Calculated properties

crystal & symmetry & method & lowest photon energy with direct absorption coefficient α_dir ≥ 1 μm⁻¹ [eV] & theoretical absorption onset relative to the band gap [eV] & lowest photon energy with direct absorption coefficient α_dir ≥ 10 μm⁻¹ [eV] & α_direct at λ = 589 nm [per μm] & ideal solar conversion efficiency of a 0.5 micron thick PV cell without phonon-assisted absorption [%] \\
\hline
AgPbAsO4 & P-1 & r2SCAN shifted to the HSE06 gap & 3.73 & 0.31 & 4.22 & 0.00 & 0.4 \\
rhombohedral WTaAgO6 & No. 146 & r2SCAN shifted to the HSE06 gap & 3.24 & 0.07 & 3.63 & 0.00 & 2.4 \\
rhombohedral AgCs3Se2 & No. 167 & r2SCAN+rVV10 shifted to the HSE06 gap & 3.47 & 0.68 & 3.88 & 0.00 & 1.5 \\
h-BN & P63/mmc & r2SCAN+rVV10 shifted to the HSE06 gap & 6.05 & 0.53 & 6.10 & 0.00 & 0.0 \\